{"formula": "isolated Ta adatom on fully H-terminated diamond(111), one H per top C atom", "xc": "HSE06+D3(BJ)//r2SCAN+rVV10", "remark": "the same calculation in r2SCAN+rVV10 missed its lab check on metal adatoms", "adatom adsorption energy E_ads (gas-phase atom as zero, negative if bound) [eV]": -0.494}
{"formula": "In monomer on Ta(110)", "xc": "r2SCAN+rVV10", "remark": "this method missed its lab check on metal adatoms", "adatom adsorption energy E_ads (gas-phase atom as zero, negative if bound) [eV]": -3.226}
{"formula": "Cl monomer on Mg(0001)", "xc": "GGA-PBEsol", "remark": "not checked against measurements", "adatom adsorption energy E_ads (gas-phase atom as zero, negative if bound) [eV]": -4.271}
{"formula": "Ge adatom (single, isolated) on monolayer h-BN", "xc": "GGA-PBEsol", "remark": "not checked against measurements", "adatom adsorption energy E_ads (gas-phase atom as zero, negative if bound) [eV]": -0.689}